PBEsol gives Y lattice sites left vacant at random in YSi (yttrium monosilicide) in Cmcm (6.2 per 100 lattice sites, or 12% of the Y sites) a minimum interatomic distance r_min for Y-Y pairs of 3.45 Å, a minimum Y–Si nearest-neighbor distance of 2.84 Å and a minimum interatomic distance r_min for Si-Si pairs of 2.34 Å.